Calculated properties

With r2SCAN+D4, we obtain for a neutral Si vacancy (site 3 of 3) in a sheet of SiAs (36-atom cell) an ionisation energy of 5.25 eV. Calculations on CsKCa2Sb2 in P4mm with PBEsol yield a calculated energy band gap of 1.45 eV. With PBEsol, we obtain for RuCoNi in C2/m a wavenumber of the lowest-lying optical phonon at the Brillouin zone centre (negative if imaginary) of 122.8 cm^-1. Calculations on TiMo3Al12 in Cm with PBEsol (remark: doubtful: the average over energy may be far from the value at the Fermi level itself, and can even change the other way) yield a N(E) within ~0.4 eV of EF of 0.387 states/eV per atom. Calculations on TiPt5 in Cmmm with r²SCAN yield a cell volume per atom of 15.1 Å3/atom. Calculations on ZrV2SnSe8 in C2 with rVV10 yield a ΔHf of -0.65 eV/atom. Calculations on a neutral phosphorus-site vacancy (V_P) (site 1 of 2) in B4P3Sb in Amm2 (64-atom host supercell) with r²SCAN (remark: doubtful: the moment doesn't fit the electron count, so bands are partly filled on this k-mesh) yield a net spin magnetic moment per cell of 0.500 μ_B and a maximum spin magnetic moment on a single atom of 0.099 μ_B. Calculations on the (110) Au5Cu3 surface in P4/mmm (film thickness 8.0 Å) with r²SCAN (remark: doubtful) yield a N(E) within ~0.2 eV of EF of 0.318 states/eV per atom.